crystal & symmetry & case & functional & result \\
\hline
PbO & - & sheet & PBEsol & mean distance to the nearest neighbour 2.318 Å; height between the outermost atoms 2.397 Å; mean distance from the Pb site to its 4 nearest neighbours 2.318 Å \\
PbBi & P4/mmm, No. 123 & on the lattice of NaBi & PBE & mean distance to the nearest neighbour 3.443 Å; mean distance from the Pb site to its 12 nearest neighbours 3.453 Å \\
Sr4Cd4Pb3Te3 & Cm & -4.5% biaxial strain in the (001) plane, other dimensions held & PBE & mean distance to the nearest neighbour 3.058 Å; shortest distance from Pb to its first shell of neighbours 2.908 Å; longest distance from Pb to its first shell of neighbours 3.151 Å \\
B4P2AsSb & Pmm2 & +2% uniaxial strain along [001], other dimensions held & r2SCAN & mean distance to the nearest neighbour 2.043 Å; shortest distance from P to its first shell of neighbours 2.002 Å; longest distance from P to its first shell of neighbours 2.035 Å \\
IrAg & P-6m2, No. 187 & on the lattice of CoAg & PBE & mean distance to the nearest neighbour 2.716 Å; mean distance from the Ir site to its 12 nearest neighbours 2.749 Å \\
FeAl₂ & I4/mmm, No. 139 & on the lattice of RuAl2 & PBEsol & mean distance to the nearest neighbour 2.564 Å; mean distance from the Fe site to its 14 nearest neighbours 2.773 Å \\
Mn₃CoNi₈ & P4/mmm, No. 123 & +2.25% shear strain between [001] and [100] & LDA & mean distance to the nearest neighbour 2.412 Å; shortest distance from Mn to its first shell of neighbours 2.408 Å; longest distance from Mn to its first shell of neighbours 2.479 Å \\
ordered Sn₀.₇₅Ge₀.₂₅ & C2/m, No. 12 & +1.5% uniaxial strain along [100], other dimensions held & PBEsol & mean distance to the nearest neighbour 2.827 Å; shortest distance from Sn to its first shell of neighbours 2.846 Å; longest distance from Sn to its first shell of neighbours 3.141 Å \\
BaMgTa₂N₄ & I-4m2, No. 119 & on the lattice of SrMgTa2N4 & PBE & mean distance to the nearest neighbour 2.115 Å; mean distance from the Ba site to its 6 nearest neighbours 2.391 Å \\
ordered W₀.₅Mo₀.₅N & Pmm2, No. 25 & +4.5% shear strain between [010] and [100] & PBEsol & mean distance to the nearest neighbour 2.133 Å; shortest distance from W to its first shell of neighbours 2.133 Å; longest distance from W to its first shell of neighbours 2.217 Å \\
baddeleyite-type hafnium oxide & - & -4.5% biaxial strain in the (010) plane, other dimensions held & PBE & mean distance to the nearest neighbour 2.039 Å; shortest distance from O to its first shell of neighbours 2.010 Å; longest distance from O to its first shell of neighbours 2.174 Å \\
CrVAs₂Cl₂ & P-6m2, No. 187 & +1% uniaxial strain along [11-20], other dimensions held & rev-vdW-DF2 & mean distance to the nearest neighbour 2.426 Å; shortest distance from Cl to its first shell of neighbours 2.307 Å; longest distance from Cl to its first shell of neighbours 2.394 Å \\
HfMoN2Cl2 & - & sheet & PBEsol & mean distance to the nearest neighbour 2.258 Å; height between the outermost atoms 6.043 Å; lattice constant a 3.487 Å; mean distance from the Mo site to its 4 nearest neighbours 2.050 Å \\
nickel monosilicide & Pmmn, No. 59 & +3.6% uniaxial strain along [010], other dimensions held & PBE & mean distance to the nearest neighbour 2.358 Å; shortest distance from Si to its first shell of neighbours 2.358 Å; longest distance from Si to its first shell of neighbours 2.721 Å \\
Ba₂LaAg₅Se₆ & C2/m, No. 12 & on the lattice of Ba2LaAg5S6 & PBEsol & mean distance to the nearest neighbour 2.640 Å; mean distance from the Se site to its first shell of neighbours 2.722 Å \\
HfTaC₂ & Cm, No. 8 & -3% biaxial strain in the (001) plane, other dimensions held & r2SCAN & mean distance to the nearest neighbour 2.198 Å; shortest distance from Hf to its first shell of neighbours 2.198 Å; longest distance from Hf to its first shell of neighbours 2.285 Å \\
In3PAsBi & Pm & +1.6% biaxial strain in the (001) plane, other dimensions held & PBE & mean distance to the nearest neighbour 2.707 Å; shortest distance from Bi to its first shell of neighbours 2.905 Å; longest distance from Bi to its first shell of neighbours 2.931 Å \\
TaNb2C3 & I4/mmm & on the lattice of TaNb2N3 & r2SCAN & mean distance to the nearest neighbour 2.197 Å; mean distance from the C site to its 6 nearest neighbours 2.208 Å \\
GaIn₂N₃ & P-3m1, No. 164 & on the lattice of AlIn2N3 & PBE & mean distance to the nearest neighbour 2.233 Å; mean distance from the Ga site to its 6 nearest neighbours 2.173 Å \\
WHf₃Se₂Te₆ & P3m1, No. 156 & on the lattice of WMo3Se2Te6 & rev-vdW-DF2 & mean distance to the nearest neighbour 2.769 Å; mean distance from the Hf site to its 6 nearest neighbours 2.786 Å \\
MgPb2Zn3S6 & P4/mmm & on the lattice of MgPb2Sn3S6 & PBE & mean distance to the nearest neighbour 2.479 Å; mean distance from the Zn site to its 6 nearest neighbours 2.891 Å \\
Ta3NbO10 & Pm & +2% biaxial strain in the (001) plane, other dimensions held & PBEsol & mean distance to the nearest neighbour 1.901 Å; shortest distance from Ta to its first shell of neighbours 1.852 Å; longest distance from Ta to its first shell of neighbours 2.200 Å \\
indium fluoride & Pm-3m, No. 221 & on the lattice of ScF3 & PBE & mean distance to the nearest neighbour 2.029 Å; mean distance from the In site to its 6 nearest neighbours 2.029 Å \\
VCoNiSi3 & R3m & +3.6% uniaxial strain along [0001], other dimensions held & r2SCAN & mean distance to the nearest neighbour 2.336 Å; shortest distance from V to its first shell of neighbours 2.319 Å; longest distance from V to its first shell of neighbours 2.716 Å \\
GeSi₂ & P-3m1, No. 164 & +3.6% biaxial strain in the (0001) plane, other dimensions held & PBEsol & mean distance to the nearest neighbour 2.399 Å; shortest distance from Si to its first shell of neighbours 2.371 Å; longest distance from Si to its first shell of neighbours 2.456 Å \\
NbAlN2 & P3m1 & on the lattice of WAlN2 & PBE & mean distance to the nearest neighbour 1.912 Å; mean distance from the Nb site to its 4 nearest neighbours 2.091 Å \\
Pb₂FeNbO₆ & Pmm2, No. 25 & on the lattice of Ba2FeNbO6 & PBE & mean distance to the nearest neighbour 2.045 Å; mean distance from the Pb site to its 12 nearest neighbours 2.927 Å \\
Sr₂Fe₂OS₂F₂ & I4/mmm, No. 139 & +2% uniaxial strain along [100], other dimensions held & PBE & mean distance to the nearest neighbour 2.365 Å; shortest distance from F to its first shell of neighbours 2.491 Å; longest distance from F to its first shell of neighbours 2.514 Å \\
TaNbTe₂Se₂ & - & freestanding sheet & PBE & mean distance to the nearest neighbour 2.677 Å; height between the outermost atoms 3.647 Å; lattice constant a 3.572 Å; lattice constant b 6.244 Å; mean distance from the Te site to its 3 nearest neighbours 2.824 Å \\
Fe₃Li₃Se₄ & Cm, No. 8 & on the lattice of Fe3Cu3Se4 & PBEsol & mean distance to the nearest neighbour 2.368 Å; mean distance from the Li site to its first shell of neighbours 2.519 Å \\
HfZrGeTiO₈ & I-4, No. 82 & on the lattice of HfZrGeSiO8 & PBE & mean distance to the nearest neighbour 1.857 Å; mean distance from the Ti site to its 4 nearest neighbours 1.845 Å \\
rock-salt ZnO & Fm-3m & +1.6% biaxial strain in the (001) plane, other dimensions held & PBEsol & mean distance to the nearest neighbour 2.137 Å; shortest distance from O to its first shell of neighbours 2.137 Å; longest distance from O to its first shell of neighbours 2.171 Å \\